## wurtz-kesterite Li2ZnSnS4
r²SCAN results
density: 3.16 g/cm³
decomposition energy (negative if stable): -18 meV per atom
cohesive energy (E_coh): 3.52 eV per atom
expt.: Li2ZnSnS4 (phase not stated): density = 3.173 g/cm³ (calculated from X-ray cell)

## β-Ti3Au, (111) face
PBEsol results
surface energy σ: 2.39 J/m2

## aluminum vanadium oxide (AlV3O9) (C2/c)
r²SCAN results
total magnetic moment per atom: 0.00 Bohr magnetons per atom

## rubidium potassium magnesium hydride (Rb2KMg3H9) (R-3m)
r²SCAN results
total magnetic moment per atom: 0.00 Bohr magnetons per atom